{"compound": "Ga₂AlN₃", "space_group": "P6₃mc, #186", "system": "silicon-for-gallium substitution (Si(Ga)) (site 1 of 2), 1 in 12", "method": "PBE+D3(BJ)", "remark": "doubtful: it includes the strain energy of another functional's geometry", "energy of substitution [eV]": 0.43}
{"compound": "Cu₂HfP₂(0001)", "space_group": "P3̄m1, #164", "system": "6.1 Å film", "method": "PBE", "remark": "doubtful", "work function [eV]": 4.14}
{"compound": "rock-salt PbTe", "space_group": "Fm3̄m, #225", "system": "neutral tellurium vacancy defect (Vac(Te)), 32-atom cell, Te-rich", "method": "PBEsol", "remark": "doubtful", "E_f [eV]": 2.11}
{"compound": "Zr₂VN₃", "space_group": "P3̄m1, #164", "system": "tin-for-zirconium substitution (Sn(Zr)), 25% Sn", "method": "PBEsol", "remark": "doubtful", "near-Fermi-level density of states (DOS, window half-width ≈ 0.4 eV) [states/eV per atom]": 0.393}
{"compound": "LaB6", "space_group": "Pm-3m", "method": "LDA", "remark": "doubtful: it includes the strain energy of another functional's geometry", "formation energy per atom [eV per atom]": -0.56, "experimental value": "formation enthalpy -400 kJ/mol (cubic hexaboride)"}
{"compound": "SnGe₃", "space_group": "R3m, #160", "method": "r2SCAN+D3(BJ)-ATM", "near-Fermi-level density of states (DOS, window half-width ≈ 0.2 eV) [states/eV per atom]": 0.049}
{"compound": "Cd5STe4", "space_group": "R3m", "system": "(11-20) surface, 6.7 Å film", "method": "LDA", "ionization potential [eV]": 5.50}
{"compound": "Cs2GeCl6", "space_group": "Fm-3m", "system": "(111) surface, 11.4 Å film", "method": "PBE", "remark": "doubtful: it includes the strain energy of another functional's geometry", "surface energy γ [J/m²]": 0.01}
{"compound": "TlI", "space_group": "Fm-3m", "system": "neutral I vacancy, 32-atom cell, I-rich", "method": "PBE", "E_f [eV]": 2.73}
{"compound": "V2CrFe", "space_group": "P4/mmm", "method": "PBEsol", "near-Fermi-level density of states (DOS, window half-width ≈ 0.2 eV) [states/eV per atom]": 0.653, "⟨vF⟩ [10⁵ m/s]": 2.405, "Voigt–Reuss–Hill shear modulus [GPa]": 96.68, "Hill-averaged Young's modulus [GPa]": 256.3, "elastic stiffness coefficient c11 [GPa]": 456.8, "elastic stiffness coefficient c12 [GPa]": 146.5}
{"compound": "GaAl2Sb3", "space_group": "Imm2", "system": "(010) surface, 19.8 Å film", "method": "MACE-MPA-0 (machine-learned potential)", "surface energy γ [J/m²]": 0.53}
{"compound": "NbSn₂(010)", "space_group": "Fddd, #70", "system": "7.4 Å film", "method": "r2SCAN+rVV10", "remark": "doubtful: it includes the strain energy of another functional's geometry", "surface energy γ [J/m²]": 1.41}